Within PBEsol, monoclinic K2CoF2Br2 (C2/m) (ε_biax = +2% in the (001) plane) (remark: doubtful: two programs disagree under PBEsol) is found to have an energy relative to the unstrained cell of 2.561 meV/atom. TaVNbRu (P4mm) (on the lattice of TaVMoRu) was studied in HSE06, where its calculated band gap equals 0.00 eV. Within AM05, cubic KAg3ZrSe4 (P-43m) is found to have a hole mass (harmonic mean over directions) of 0.673 m_e, a shear modulus (Hill average) of 5.02 GPa, a Young's modulus (Hill average) of 14.31 GPa, an elastic constant C11 of 50.59 GPa and an elastic constant C12 of 22.83 GPa. Within r²SCAN+rVV10, orthorhombic Mn4CN (Fdd2) is found to have a density of states within about 0.4 eV of the Fermi level of 0.428 states/eV per atom, a spin polarisation near the Fermi level of -20.33 %, a largest spin moment on one atom of 2.604 μB and an energy of mixing from Mn2N and Mn2C in the Pnnm structure of -7.559 meV/atom. Within HSE06, monoclinic CsK2RbAu2P2 (Pm) is found to have a volume of 31.5 Å³/atom. orthorhombic SrGa2Al4 (Cmmm) was studied in LDA, where its density of states within about 0.2 eV of the Fermi level equals 0.447 states/eV per atom. orthorhombic MnCo (Pmma) (ε_biax = +1% in the (001) plane) was studied in PET-OMat-S (machine-learned potential) (remark: without LO-TO splitting), where its top optical phonon equals 275 cm-1. Within r2SCAN, Ba2TlTaO6 (Fm-3m) (-1.6% uniaxial strain along [001]) is found to have an energy relative to the unstrained cell of 2.199 meV/atom and a uniaxial stress, positive in tension of -2.993 GPa. Within GFN1-xTB (tight binding), tetragonal ordered In0.6Ga0.4P (I-4m2) is found to have a shear modulus (Hill average) of 30.96 GPa, a Young's modulus (Hill average) of 81.23 GPa, an elastic constant C11 of 118.7 GPa, an elastic constant C12 of 38.29 GPa, an elastic constant C13 of 58.05 GPa and an elastic constant C33 of 100.8 GPa. rhombohedral MgCd2ZnTe4 (R3m) was studied in LDA, where its volume equals 31.8 Å³/atom. triclinic AlPTeSe3 (P1) was studied in r²SCAN+D3(BJ), where its energy of formation equals -0.37 eV/atom. Within MN12-SX, tetragonal Cd4SSe2Te (P-4m2) is found to have a calculated band gap of 1.29 eV. NbSb4 (C2/c) was studied in PET-OMat-S (machine-learned potential), where its energy of formation equals 0.06 eV/atom. orthorhombic Ba2TaNO3 (Cmcm) was studied in HSE06, where its calculated smallest direct gap equals 1.993 eV. Within vdW-DF, monoclinic Cu2ZnGeSe3Te (Cm) (remark: doubtful: it includes the strain energy of another functional's geometry) is found to have an energy of formation of -0.19 eV/atom. trigonal Na2KAt3 (P-3m1) was studied in PET-MAD-S 1.6 (machine-learned potential) (remark: without LO-TO splitting), where its top optical phonon equals 151 cm-1.